Computed values

LAK ΔSCF on r2SCAN geometries predicts that a Zn atom (neighbours O at 1.92, 2.01 and 2.03 Å; H at 1.66 Å; nearest metal Zn at 2.94 Å; 1.66 Å from the defect) at interstitial H (charge -1; as H on metal; nearest metals Zn at 1.7 Å, Zn at 1.8 Å, Zn at 2.2 Å, Zn at 2.7 Å and Zn at 2.7 Å) in indium zinc oxide (amorphous, 1 In per 5 Zn) (remark: not checked against measurements; a learned potential made the glass; usually not the lowest form at this charge; without the cell's charged background, about 0.2 eV higher per unit of positive charge) has a zinc 2p core-level binding energy minus its mean value in the film without defects of 0.03 eV.
r2SCAN ΔSCF gives a Zn atom (with a share of the trapped electrons; neighbours O at 1.99, 2.01 and 2.11 Å; nearest metal Zn at 2.53 Å; 1.3 Å from the defect) at an O vacancy (charge 0; the missing O was bonded to 1 Ga and 2 Zn; nearest metals Zn at 1.3 Å, Ga at 1.6 Å, Zn at 1.7 Å, Zn at 3.4 Å and Ga at 3.5 Å) in gallium zinc oxide (amorphous, 1 Ga per 2 Zn) (remark: not checked against measurements; a learned potential made the glass) a zinc 2p core-level binding energy minus its mean value in the film without defects of 0.18 eV.